Crystal	Space group	Case	Theory	Remark	Result
Ag2PbTe3	Imm2	-	hybrid DFT (HSE06)	-	V/N 35 A^3/atom
ordered Ba0.25Sr0.75O	Pm-3m	-	HISS	-	frequency of the lowest Γ-point optical mode (negative values denote imaginary frequencies) 95.80 cm⁻¹
VCu7	Fm-3m	-	r2SCAN+rVV10	-	V/N 12 A^3/atom
PdSe2Br2Cl4	P-1	pressure: 2 GPa	r2SCAN+D3(BJ)	-	frequency of the lowest Γ-point optical mode (negative values denote imaginary frequencies) 47.96 cm⁻¹
TiIr5	Cmmm	-	hybrid DFT (HSE06)	-	calculated VBM–CBM gap 0.0 eV
VTiCN	P4/nmm	-	DFT (r2SCAN)	-	phonon-limited basal-plane resistivity at 300 K 43.38 μΩ-cm; phonon resistivity ρph parallel to c at T = 300 K 191.7 μΩ-cm; e-ph coupling constant 1.387; mean free path of electrons at 300 K 1.575 nm
ordered Sn0.25Si0.75	Pmmn	uniaxial strain ∥ [010]: -1.5%	WC	-	E_strained − E_unstrained 2.047 meV per atom; stress along the uniaxial loading direction (positive for tension) -1.861 GPa
TiPdGe	P-62m	biaxial ε∥ = +1.2%, (0001) plane	DFT-PBEsol	-	frequency of the lowest Γ-point optical mode (negative values denote imaginary frequencies) 83.88 cm⁻¹
Hf3TiCN3	P3m1	-	DFT (r2SCAN)	-	density of states within about 0.2 eV of the Fermi energy 0.261 states/eV per atom
Al2GaAs3	R3	-	r2SCAN+D3(BJ)	-	frequency of the lowest Γ-point optical mode (negative values denote imaginary frequencies) 69.50 cm⁻¹; mean high-frequency relative permittivity 9.015; polarization-averaged long-wavelength refractive index 3.002
Ti2Ni3	C2/m	in the Ti2Au3 lattice	MACE-MPA-0 (machine-learned potential)	-	frequency of the lowest Γ-point optical mode (negative values denote imaginary frequencies) 56.93 cm⁻¹
Li5Pt	P4/mmm	-	DFT-PBEsol	-	density of states within about 0.2 eV of the Fermi energy 0.355 states/eV per atom
TaMoAs2	Imm2	biaxial ε∥ = -1%, (100) plane	PET-OMAD-S (machine-learned potential)	-	V/N 16 A^3/atom
Ag2Sc4BiAsSe4	C222	-	DFT-PBEsol	-	V/N 28 A^3/atom
Al2Si2O7	C2/m	-	r2SCAN+D3(BJ)	-	V/N 10 A^3/atom
Ba3SeTe2	Immm	-	PET-MAD-S 1.6 (machine-learned potential)	-	modulus of rigidity (Hill average) 19.99 GPa; aggregate Young's modulus Y (VRH) 49.78 GPa; ν_VRH 0.245; speed of sound (longitudinal, polycrystalline) 3.435 km s⁻¹; transverse acoustic velocity vT in polycrystalline form 1.996 km s⁻¹; θD from elastic constants 191.0 K
InGa4P2Sb3	I-4m2	-	HLE16	doubtful: the gap is so narrow that the bands may be inverted	effective mass of electrons 0.03 m_e
Zr3S2Se4	R3	pressure: 1 GPa	HSE06+D3	-	calculated VBM–CBM gap 1.1 eV
GaSc2In3N6	P3m1	-	PET-OMat-S (machine-learned potential)	-	V/N 12 A^3/atom
GaAl3BAs5	R3m	-	PET-OMat-S (machine-learned potential)	-	V/N 22 A^3/atom
lead titanium oxide	P2_1/m	biaxial ε∥ = +3%, (100) plane	hybrid DFT (HSE06)	-	calculated VBM–CBM gap 4.1 eV
Zr8CuRuRh2	I4/mmm	-	DFT-PBEsol	without LO-TO splitting	highest-frequency Γ mode without LO–TO splitting 227 cm⁻¹
K2Tl3InI6	C2	-	DFT-PBEsol	-	formation energy -1.0 eV per atom
ordered GeS0.5Te1.5	Cm	-	DFT (LDA)	-	V/N 31 A^3/atom